formula; symmetry; functional; remark; result
Zr2O; P42/mnm; OFR2; doubtful: it includes the strain energy of another functional's geometry; ΔE_f -1.87 eV per atom
Ba2RuGaO6; Fm-3m; DFT (r2SCAN); "not the ground state; doubtful"; hole effective mass (harmonic mean over directions) 2.246 m_e
Ge3Sn11; R3m; rev-vdW-DF2; -; ΔE_f 0.04 eV per atom
Na3AgF3Br; Pm-3m; hybrid DFT (HSE06); doubtful; hole effective mass (harmonic mean over directions) 1.447 m_e
HfTi3Si2C6; P3m1; DFT (r2SCAN); -; ΔE_f -0.27 eV per atom
Na3LuBr6; R3; hybrid DFT (HSE06); -; calculated minimum direct band gap 5.714 eV
Ta3Nb3Ir2; Pmm2; DFT (PBEsol); -; bulk modulus K 251 GPa
NaLiGeF6; P312; DFT (PBEsol); -; bulk modulus K 34 GPa